| Crystal | Case | Functional | Remark | log10 of the Cu(111)/SiOCH uptake rate ratio at 150 °C | log10 of the Cu(111)/SiOCH uptake rate ratio at 250 °C | log10 of the Cu(111)/SiOCH uptake rate ratio at 350 °C |
|---|---|---|---|---|---|---|
| clean Cu(111) vs. SiOCH modelled as methylated a-SiO2 with 2.8 Si-CH3/nm² and 1.4 OH/nm² | initial uptake of bis(cyclopentadienyl)ruthenium after the inhibitor 3-hexyne (100 Pa; a layer with a one-molecule gap in each cell wherever it stays), partial pressure of the precursor: 10 Pa | transition-state theory on optB88-vdW//r2SCAN+rVV10 (no better than guessing on published processes) | r2SCAN+rVV10 missed its lab check on sticking probabilities; first steps on ideal surfaces, not a film's selectivity; one patch of a glass that a learned potential made; the slab may have a lower form; this approach missed its lab check on selectivity; uptake on Cu(111) is rough; uptake on SiOCH may be too low | 11.2 | 8.3 | 6.5 |